Simulation summary

Task: estimate the transition-state theory on rev-vdW-DF2//r2SCAN+rVV10 (no better than guessing on published processes) result for the initial uptake of MoCl5 after the inhibitor butylphosphonic acid (100 Pa; a full layer wherever it stays) on W native oxide (a-WO3 model, OH coverage 4.1 nm⁻²) versus a-SiO2 (OH coverage 4.1 nm⁻²) (P_prec = 10 Pa) (remark: this method missed its lab check on sticking probabilities; first steps on ideal surfaces, not a film's selectivity; one patch of a glass that a learned potential made; the limits are for a further step that takes 1 s or no time; the slab has a lower form; this approach missed its lab check on selectivity; uptake on SiO2 is rough; uptake on oxidised W is rough).
Answer: lower limit of the base-10 logarithm of the rate of uptake on oxidised W relative to that on SiO2 at 250 °C -0.5, lower limit of the base-10 logarithm of the rate of uptake on oxidised W relative to that on SiO2 at 400 °C 0.2, lower limit of the base-10 logarithm of the rate of uptake on oxidised W relative to that on SiO2 at 550 °C 0.7, upper bound of the log10 uptake-rate ratio of oxidised W to SiO2 at 250 °C 4.2, upper bound of the log10 uptake-rate ratio of oxidised W to SiO2 at 400 °C 3.4 and upper bound of the log10 uptake-rate ratio of oxidised W to SiO2 at 550 °C 2.8